DFT results

monoclinic HfO2(-111) with hydroxyl coverages of 2.3 OH/nm² (terminal) and 2.3 OH/nm² (bridging), reaction O-H* + SiMe3(NMe2) → O-SiMe3* + HNMe2 (first ligand exchange), lateral cell area of 1.31 nm² by ωB97M-V//r²SCAN+rVV10 (remark: not checked against measurements) -> reactant adsorption energy (negative if bound) -1.33 eV
H interstitial in amorphous In-Ga-Zn-O (In:Ga:Zn = 1:4:1), 174-atom cell, configuration 3, Fermi energy at the conduction band edge, ½H2 reference by HSE06 hybrid DFT (remark: a learned potential made the glass; not checked against measurements) -> defect formation energy at the lowest-energy site, q = +1 -0.38 eV, most-stable-site formation energy (charge -1, only hydridic H counted at -1) 0.13 eV
cubic boron arsenide (F-43m), C interstitial (C(i)), 1 × 10²⁰ cm⁻³ defects in the +1 charge state, 1 unpaired electron each, excluding scattering by free carriers by PBEsol (partly with r²SCAN force constants) + T-matrix and Boltzmann transport (remark: the same calculation in r2SCAN missed its lab check on dopants that give free carriers; leaves out scattering by the defect's spin or reorientation; from a small supercell, whose images affect the defect strongly) -> κL (300 K, massless defect, IFC perturbation only) 154 W/(m·K)
O_i in a melt-quenched a-InGaZnO4 model, dT/dt = -270 K/ps during the quench, at a site where it rests at charge 0 as a peroxide ion, with O bonded to Zn at 2.00 Å, In at 2.09 Å, and O bonded to In at 2.12 Å, Zn at 2.27 Å, Zn at 2.32 Å by HISS (remark: a learned potential made the glass; not checked against measurements, and a related check on crystals missed; one site in one model; includes a lasting rearrangement of the glass) -> transition level (0/−2) below Ec 1.46 eV, transition level (0/−2) above Ev 1.68 eV
4H-SiC(0001), with one OH on each top Si atom, surface Si atom (bonded to 3 C, and to O of the adsorbate; 1.7 Å below the adsorbate-free surface's top heavy atom) beside reacted atomic O (turned into HO2 (with OH from the slab, on Si)), coverage 1.02 per nm² by PBEsol ΔSCF on r²SCAN+rVV10 geometries (remark: an idealized termination; other products may be lower) -> Si 2p3/2 XPS peak position on a binding-energy scale zeroed at the adsorbate-free surface's vacuum level and calibrated with one measured line 105.65 eV, Si 2p3/2 core-level shift with respect to the substrate line 0.36 eV
TaN (Fm-3m), randomly placed Si atoms on Ta sites, 2.9 per 100 lattice sites, or 6% of the Ta sites by DFT (PBEsol) (remark: the perfect host distorts too) -> typical Si–Si nearest-neighbor distance 3.84 Å, typical separation of Si from its nearest Ta neighbour 3.04 Å, typical separation of Si from its nearest N neighbour 1.85 Å, typical Ta–Ta nearest-neighbor distance 2.85 Å, typical separation of Ta from its nearest N neighbour 2.16 Å, typical N–N nearest-neighbor distance 2.86 Å
zinc oxide (ZnO), N interstitial (N(i)), charge 0, Cs symmetry, local vibrational mode: the 2nd highest of 3, an asymmetric Zn-N-Zn stretch by r2SCAN meta-GGA -> KE(defect N)/KE(mode) 0.91, greater of the fractional contributions to the mode kinetic energy from the 2 Zn neighbours 1.93 Å away from the N of the defect 0.04, lower of the kinetic energy distribution (KED) fractions for the 2 zinc atoms 1.93 Å from the defect's nitrogen 0.03, angle of the mode eigenvector to the crystallographic c axis at the defect's nitrogen atom 41 °
adsorbate-free α-Al2O3(0001), ordered monolayer of the alcohol C4H10O (R-OH → RO* + H*, R = butyl, H* on a surface anion) by optB88-vdW on rev-vdW-DF2 geometries (remark: not checked against measurements; a small difference, which magnifies errors; at one density or more, protons moved, so the layer isn't quite the equation's product; at one density or more, a surface atom has sunk, which raises the work function, and another form may be as low) -> incremental reaction energy per added molecule (2.56 → 3.41 nm⁻², negative if exothermic) -2.0 eV, incremental reaction energy per added molecule (3.41 → 5.11 nm⁻², negative if exothermic) -1.9 eV
polar Pca2₁ ZrO2 with cation-site Y and anion-site F fractions of 3.12% and 1.56% respectively, σ = 0, single SQS configuration, Zr31YO63F by DFT-LDA (remark: not checked against measurements) -> BH 223 GPa, Hill average of the shear modulus, μH 108 GPa
the reaction MoF6* → MoF5* + F* on Mo(110) precovered with 5.3 NH per nm², 1.12 nm² cell by harmonic transition-state theory on RPBE//rev-vdW-DF2 (remark: the layer rearranges into a higher form than its reference, and a lower one may exist; any barrier to entering the layer is left out; DFT didn't follow the whole path; the saddle is mainly another motion than the bond's breaking; may be too fast, as any rise to the separated fragments isn't counted) -> log10 of the unblocked reaction probability per gas-surface encounter at 300 °C (no blocking by the layer) 0.0
Cl-transfer step from adsorbed Al(CH3)2Cl to the Rh(211) surface, Al(CH3)2Cl* → Al(CH3)2* + Cl* by rev-vdW-DF2 (remark: this method puts whole depositions too far uphill) -> ΔE of reaction with adsorbates at infinite separation -0.58 eV
non-crystalline In-Ga oxide of metal composition In:Ga = 1:5, Ga atom (bonded to 5 O; 3.67 Å from the defect) at an O vacancy (charge 0; the missing O was bonded to 1 In and 3 Ga; nearest metals Ga at 1.3 Å, In at 2.2 Å, Ga at 2.4 Å, Ga at 3.0 Å and In at 3.5 Å) by r2SCAN meta-GGA (remark: not checked against measurements; a learned potential made the glass; with the core hole its sign may differ) -> initial-state contribution to the Ga 1s binding energy shift from the average over Ga atoms in the defect-free film 0.35 eV, change in the atom's initial-state Ga 1s binding energy on introducing the defect 0.15 eV
a free-standing (010) film of 5 cation layers cut from non-polar orthorhombic (Pbcn) ZrO2, indexed on a 5.0 × 5.6 × 5.2 Å cell, bare by r²SCAN+rVV10 (remark: not checked against measurements; the Pbcn crystal isn't quite a minimum; it may have no barrier to the lower form; only metastable; the k-mesh can miss a band edge) -> higher of the two faces' vacuum levels minus the valence band edge energy 4.55 eV, ionization energy of the surface with the lower vacuum level 4.51 eV, electron affinity (EA) at the higher-vacuum-level face 1.34 eV, EA (lower-vacuum-level face) 1.31 eV, calculated band gap (counting any surface states) 3.20 eV
Hf0.5Zr0.5O2:Sc (Pca2₁, 6.25% cation-site substitution, 1.56% of O sites vacant for charge balance), Hf15Zr15Sc2O63 SQS (one configuration), (111) film, in-plane strain +3% biaxial, single domain, long axis labelled 1, polarization axis labelled 3 with its sense taken from the fluorite parent by r²SCAN+rVV10 -> clamped-ion piezoelectric stress constant e33 0.55 C/m2, internal-strain part of the piezoelectric stress constant e33 -2.28 C/m2, clamped-ion elastic constant C33 417 GPa
Si(111) with a monolayer of H (one on each outermost Si atom), etch step (*Si)SiHCl2 + HF(g) + H2O(g) → *SiH + H2O(g) + SiHCl2F(g) (HF breaking the last Si-Si back bond, with H2O as the proton's relay), 1.15 nm² slab model by transition-state theory on rev-vdW-DF2//r²SCAN+rVV10 (remark: r2SCAN+rVV10 missed its lab check on barriers; a lower path may exist) -> log10 of the elementary-step rate constant in s⁻¹ from the adsorbed state at T = 25 °C -20.1, log10 of the elementary-step rate constant in s⁻¹ from the adsorbed state at T = 250 °C -7.0, log10 of the elementary-step rate constant in s⁻¹ from the adsorbed state at T = 600 °C 0.0
an isolated pair of neutral F and Re atoms, lowest electronic state found, relative to the separate atoms by scalar-relativistic CCSD(T) (remark: not checked against measurements; lacks spin-orbit coupling, which matters here) -> interaction energy at a separation of 0.8 Å 165.0 eV, interaction energy at a separation of 0.9 Å 95.44 eV, interaction energy at a separation of 1 Å 55.58 eV, interaction energy at a separation of 1.1 Å 31.68 eV, interaction energy at a separation of 1.2 Å 17.11 eV, interaction energy at a separation of 1.3 Å 8.324 eV
amorphous In-Ga-Zn-O (In:Ga:Zn = 4:1:1), O atom (of those within 4 Å) whose 1s level changes most at an O vacancy (charge +2) by r²SCAN with a full core hole (remark: such values missed their lab check; a learned potential made the glass; some sites include a lasting rearrangement of the glass) -> variability (1 SD) of the shift in the intensity-weighted mean energy of the O K-edge absorption across 16 sites 0.28 eV, average shift in the center of gravity of the O K-edge absorption relative to the same atom without the defect (3 sites with 2 In and 1 Ga nearest neighbors) -0.06 eV, shift of the centroid of the O K-edge absorption (relative to the same atom without the defect, mean over the 3 sites where it's bonded to 2 In, 1 Ga and 1 Zn) -0.12 eV, shift of the centroid of the O K-edge absorption (relative to the same atom without the defect, mean over the 3 sites where it's bonded to 3 In) -0.20 eV
ZrO2:Mg (Pca2₁, 3.12% cation-site substitution, 1.56% of O sites vacant for charge balance), (001) film, +3% biaxial strain, Zr31MgO63 SQS cell, homogeneous polarization switching via Pbcm with O crossing the cation planes by DFT-LDA (remark: the same calculation in r2SCAN+rVV10 missed its lab check; real films switch at far lower fields) -> homogeneous-switching coercive field from the path's steepest slope, forward 12.9 MV/cm, intrinsic coercive field from the maximum slope of the switching path, backward 12.8 MV/cm
clean Ru(0001), ordered monolayer of the thiol C12H10S (R-SH → RS* + ½ H2, R = biphenyl-4-yl), molecules packed at 4.54 per nm², 2 to a cell by rev-vdW-DF2 (remark: this kind of calculation missed its lab check; such changes were mostly too negative) -> ΔΦ -2.11 eV
Al–F scission on Al/Ir-terminated IrAl(110) (*Al(CH3CH(CH2)CH3)F → *Al(CH3CH(CH2)CH3) + *F) by harmonic transition-state theory on optB88-vdW//rev-vdW-DF2 (remark: the same calculation in rev-vdW-DF2 missed its lab check on barriers) -> log10 of the forward rate constant in s⁻¹ at 200 °C 3.9, log10 of the forward rate constant in s⁻¹ at 300 °C 5.5, log10 of the forward rate constant in s⁻¹ at 400 °C 6.6, log10 of the reverse rate coefficient in s⁻¹ per surface site at 300 °C, for unit coverages of the reacting species 12.2
the reaction OH* → H* + O* on Co/Si-terminated CoSi(100) by harmonic transition-state theory on rev-vdW-DF2 (remark: this method missed its lab check on barriers) -> log10 of the forward rate constant in s⁻¹ at 200 °C 2.5, log10 of the forward rate constant in s⁻¹ at 300 °C 4.3, log10 of the forward rate constant in s⁻¹ at 400 °C 5.6, log10 of the reverse rate coefficient in s⁻¹ per surface site at 300 °C, for unit coverages of the reacting species 5.4
the reaction CHCHC(CHC)CHC* → CCHC(CHC)CHC* + H* on Co(0001) by rev-vdW-DF2 -> C-H separation at the saddle point for the dissociating bond 1.65 Å, imaginary frequency of the transition state (magnitude, rigid slab) 758 1/cm, Bader charge on the adsorbate in the transition state (net) -1.65 e, ΔE_ZPE‡ for the forward reaction -0.13 eV
wurtzite GaN with 8.33% Zn and 8.33% Zr on the cation sublattice, (0001) film, 0% epitaxial strain, one Ga40Zn4Zr4N48 SQS supercell, single-domain state by r²SCAN+rVV10 (remark: this method missed its lab check) -> substrate-clamped piezoelectric constant d33,f in the out-of-plane direction 3.59 pm/V
gas-phase reaction Ru(hfac)2 + H2O → Ru(OH)(hfac) + Hhfac, hfac: hexafluoroacetylacetonato by PBE0-D3(BJ) (remark: not checked against measurements; the saddle lies below the separated products; a lower saddle may have been missed; the barrier from the reactants' complex may be much higher) -> one-step activation enthalpy at 298 K relative to the separated reactants 121.8 kJ/mol, ΔS‡ (298 K, 1 bar), one step, relative to separated reactants -152 J/(mol K)